Calculations on gaseous HfCl3(OSiMe3)⁺ (doublet, cation of: trichloro(trimethylsiloxo)hafnium) with ωB97X-D3(BJ) yield a minimum Hf–Cl distance between central atom and ligand of 2.305 Å, a maximum centre-to-ligand Hf–Cl distance of 2.317 Å, a distance between Hf and O of 1.970 Å, a minimum bond angle θ(Cl–Hf–Cl) of 112 degrees, a ∠(Cl–Hf–Cl)_max of 113 degrees and a smallest ∠(Cl–Hf–O) of 102 degrees.
Calculations on gaseous HfCl4(C2H4)⁻ (doublet, anion of: tetrachloro(ethylene)hafnium) with ωB97X-D3(BJ) yield a minimum Hf–Cl distance between central atom and ligand of 2.413 Å, a maximum centre-to-ligand Hf–Cl distance of 2.446 Å, a Hf–C distance (center to ligand) of 2.398 Å, a smallest C2H4-Hf-Cl angle of 86 degrees, a largest C2H4-Hf-Cl angle of 121 degrees and a minimum bond angle θ(Cl–Hf–Cl) of 92 degrees.
With ωB97X-D3(BJ), we obtain for gaseous HfCl3(O2CH)⁻ (doublet, anion of: trichloro(formato)hafnium) a minimum Hf–Cl distance between central atom and ligand of 2.416 Å, a maximum centre-to-ligand Hf–Cl distance of 2.440 Å, a minimum Hf–O distance between central atom and ligand of 2.281 Å, a maximum centre-to-ligand Hf–O distance of 2.294 Å, a minimum bond angle θ(Cl–Hf–Cl) of 93 degrees and a ∠(Cl–Hf–Cl)_max of 174 degrees.
Calculations on gaseous HfCl4(py)⁻ (doublet, anion of: tetrachloro(pyridine)hafnium) with ωB97X-D3(BJ) yield a minimum Hf–Cl distance between central atom and ligand of 2.398 Å, a maximum centre-to-ligand Hf–Cl distance of 2.438 Å, a distance between Hf and N of 2.104 Å, a minimum bond angle θ(Cl–Hf–Cl) of 89 degrees, a ∠(Cl–Hf–Cl)_max of 180 degrees and a smallest ∠(Cl–Hf–N) of 90 degrees.
Calculations on gaseous HfCl2(NEt2) (name: dichloro(diethylamido)hafnium) with ωB97X-D3(BJ) yield a minimum Hf–Cl distance between central atom and ligand of 2.351 Å, a maximum centre-to-ligand Hf–Cl distance of 2.363 Å, a distance between Hf and N of 1.996 Å, an angle between two Hf–Cl bonds of 122 degrees, a smallest ∠(Cl–Hf–N) of 117 degrees and a maximum Cl–Hf–N valence angle of 120 degrees.
Calculations on gaseous HfCl2(OMe)2⁻ (doublet, anion of: dichlorodimethoxohafnium) with ωB97X-D3(BJ) yield a minimum Hf–Cl distance between central atom and ligand of 2.457 Å, a maximum centre-to-ligand Hf–Cl distance of 2.490 Å, a Hf–O distance (center to ligand) of 1.977 Å, an angle between two Hf–Cl bonds of 160 degrees, a smallest ∠(Cl–Hf–O) of 88 degrees and a maximum Cl–Hf–O valence angle of 97 degrees.
Calculations on gaseous HfCl3(StBu)⁺ (doublet, cation of: (tert-butanethiolato)trichlorohafnium) with ωB97X-D3(BJ) yield a minimum Hf–Cl distance between central atom and ligand of 2.276 Å, a maximum centre-to-ligand Hf–Cl distance of 2.291 Å, a distance between Hf and S of 2.593 Å, a minimum bond angle θ(Cl–Hf–Cl) of 112 degrees, a ∠(Cl–Hf–Cl)_max of 116 degrees and a smallest ∠(Cl–Hf–S) of 99 degrees.
Calculations on gaseous HfCl3(NSi2H6) (NSi2H6: disilylamido) with PBE0-D3(BJ) yield a closest Hf-Cl separation between the central atom and its ligands of 2.314 Å, a largest Hf-Cl separation between central Hf and a ligand Cl of 2.325 Å, a Hf-N bond length (central atom to ligand) of 1.996 Å, a q$_{IAO}$ of the central Hf of 1.27 e and a Bader partial charge on the Hf centre of 2.44 e.